hexagonal BaSr2Ga2Al3 intermetallic in P63/mmc, Hg substitutional on Ga (HgGa), substituted fraction x = 1/8
functional: PET-OMat-S (machine-learned potential)
substitution energy E_sub: 0.13 eV

rutile germanium dioxide, Ta substitutional on Ge (TaGe), substituted fraction x = 1/16
functional: vdW-DF3-opt1
remark: doubtful
substitution energy E_sub: -2.55 eV

FeAl3Si2 in Pbcn, Ni substituting for Fe, 1 in 4
functional: LDA
remark: doubtful
substitution energy E_sub: 0.68 eV

trigonal Hf6IrSb2 (hafnium iridium antimonide) in P31m, Pb substitutional on Sb (PbSb), substituted fraction x = 1/6
functional: HSE
substitution energy E_sub: 1.46 eV

triclinic TaW3S7Te in P1, Br substitutional on S (BrS) (site 3 of 7), substituted fraction x = 1/14
functional: optB88-vdW
remark: doubtful: it includes the strain energy of another functional's geometry
substitution energy E_sub: 0.24 eV

rhombohedral Ba2SrTeO6 in R-3, Y substitutional on Ba (YBa), substituted fraction x = 1/8
functional: r²SCAN
remark: doubtful
substitution energy E_sub: 1.22 eV

CuGa3As2Se2 in P-4m2, Ge substituting for As, 1 in 8
functional: r²SCAN
substitution energy E_sub: 1.02 eV

tetragonal ScPt6Al intermetallic in P4/mmm, Ag substitutional on Pt (AgPt) (next to 4 Al and 8 Pt), substituted fraction x = 1/24
functional: r²SCAN
substitution energy E_sub: 0.74 eV